Simulation summary

Formula; Symmetry; Case; Method; Remark; Result
tetragonal NdScGe; I4/mmm; -; r2SCAN; -; average volume per atom 24.9 A^3/atom
orthorhombic silver thiophosphate (Ag₃PS₄); Pmn2₁; -; LDA; doubtful: it includes the strain energy of another functional's geometry; formation energy from the elements -0.23 eV per atom
tetragonal Ta₄Ru(100) surface; I4/m; d_slab = 3.6 Å; PBEsol; -; surface energy γ 3.05 J m-2
tetragonal TaPt₄; I4/m; -; HSE06; -; near-Fermi-level density of states (DOS, window half-width ≈ 0.2 eV) 0.750 states/eV per atom
monoclinic Ge₂SeO₃; P2₁; -; PBEsol; -; formation energy from the elements -1.27 eV per atom
orthorhombic Ba₃Ge₄; Immm; -; optB88-vdW; -; near-Fermi-level density of states (DOS, window half-width ≈ 0.2 eV) 0.539 states/eV per atom
L21 NbCo₂Al(110) surface; -; d_slab = 8.3 Å; PBEsol; -; computed band gap 0.00 eV
HfZrNbN2; R3m; B substituting for N (next to 3 Hf and 3 Zr), 7.14% B; HSE06; -; near-Fermi-level density of states (DOS, window half-width ≈ 0.4 eV) 0.277 states/eV per atom
Sc4PtNi2Au; R-3m; (10-10) surface, 3.9 Å film; HSE06; doubtful: it includes the strain energy of another functional's geometry; surface energy γ 1.45 J m-2
triclinic CrGe₂F₆; P1̄; Vac(F)⁰ defect (site 2 of 3), 36-atom supercell, elemental reference states; rVV10; -; formation enthalpy 4.51 eV
YZr2Ga; Cmcm; -; r2SCAN; -; computed band gap 0.00 eV
trigonal BaTiAs₂O₈; P3̄; -; r2SCAN; -; median optical transition energy 8.510 eV
tetragonal CaMgPt₂Al; I4̄m2; -; PET-OMat-S (machine-learned potential); -; "G_H 27.80 GPa; VRH Young's modulus 75.38 GPa; elastic stiffness c11 107.5 GPa; elastic stiffness c12 66.40 GPa; elastic stiffness c13 75.27 GPa; elastic stiffness c33 148.4 GPa"
HfZr2Se3Te3; -; Br substituting for Te (site 3 of 3) in a sheet, 1 in 9; PBEsol; doubtful; near-Fermi-level density of states (DOS, window half-width ≈ 0.4 eV) 0.258 states/eV per atom
rhombohedral Cd₂Zn₂S₃Te(112̄0) surface; R3m; d_slab = 10.1 Å; HSE06; -; computed minimum direct band gap 2.132 eV
monoclinic Fe₄CoPt; P2/m; -; mBEEF; -; magnetic moment 2.33 Bohr magnetons per atom
tetragonal Rh₃Ni₂; I4/mmm; -; HSE06; -; near-Fermi-level density of states (DOS, window half-width ≈ 0.4 eV) 0.916 states/eV per atom
Y2Pd6B; R-3m; (0001) surface, 18.5 Å film; HSE12s; -; WF 4.27 eV
monoclinic Zr₅Ta₃C₄; Cm; -; r2SCAN; -; formation energy from the elements -0.68 eV per atom
monoclinic CoC₄N₂H₈O₄; C2/m; -; HSE06+D3; -; mean interlayer distance 4.116 Å
tetragonal Cs₂CuAuI₆; I4/mmm; -; PBEsol; -; "computed largest spacing between adjacent energy levels near the Fermi level 0.881 eV; computed HOMO-LUMO gap 0.625 eV"
trigonal Ba₂SnTe₃(112̄0) surface; P3̄m1; d_slab = 11.9 Å; r2SCAN; -; surface energy γ 0.44 J m-2
cubic Cs₂GeBr₆; Fm3̄m; -; r2SCAN; doubtful; hole effective mass (harmonic mean over directions) 1.371 m_e
monoclinic Mg₃AuZn₈; Cm; Au(Zn)⁰ defect (site 3 of 4), 36-site supercell; r2SCAN+SOC; -; near-Fermi-level density of states (DOS, window half-width ≈ 0.4 eV) 0.225 states/eV per atom